Computed values

crystal; space group; functional; result
MgRu4Si3; P4/mmm; r²SCAN; "TDDFT absorption depth at 30.4 nm 26.4 nm; TDDFT absorption depth at 58.4 nm 7.2 nm; reflectivity at 30.4 nm (TDDFT) 0.76 %; reflectivity at 58.4 nm (TDDFT) 26.4 %; ratio of the absorption depth at 30.4 nm to that at 58.4 nm 3.7"
Al2CuLiSe4; I-4, no. 82; r²SCAN; "TDDFT absorption depth at 30.4 nm 125.2 nm; TDDFT absorption depth at 58.4 nm 26.5 nm; reflectivity at 30.4 nm (TDDFT) 0.16 %; reflectivity at 58.4 nm (TDDFT) 4.9 %"
Ir3UB2; P6/mmm, no. 191; r²SCAN; "TDDFT absorption depth at 30.4 nm 14.6 nm; TDDFT absorption depth at 58.4 nm 5.3 nm; reflectivity at 30.4 nm (TDDFT) 2.6 %; reflectivity at 58.4 nm (TDDFT) 20.8 %"
Cr4InSe8; F-43m, no. 216; r²SCAN; "TDDFT absorption depth at 30.4 nm 104.6 nm; TDDFT absorption depth at 58.4 nm 16.8 nm; reflectivity at 30.4 nm (TDDFT) 0.10 %; reflectivity at 58.4 nm (TDDFT) 7.8 %"
EuB2S4; P21/c, no. 14; r²SCAN; "TDDFT absorption depth at 30.4 nm 54.6 nm; TDDFT absorption depth at 58.4 nm 12.5 nm; reflectivity at 30.4 nm (TDDFT) 0.56 %; reflectivity at 58.4 nm (TDDFT) 9.2 %"
MoCrLaCaO6; Pc, no. 7; r²SCAN; "TDDFT absorption depth at 30.4 nm 11.9 nm; TDDFT absorption depth at 58.4 nm 7.3 nm; reflectivity at 30.4 nm (TDDFT) 2.51 %; reflectivity at 58.4 nm (TDDFT) 8.48 %"
zinc-blende GeSi; F-43m; r²SCAN; "TDDFT absorption depth at 30.4 nm 104.8 nm; TDDFT absorption depth at 58.4 nm 87.4 nm; reflectivity at 30.4 nm (TDDFT) 0.10 %; reflectivity at 58.4 nm (TDDFT) 4 %"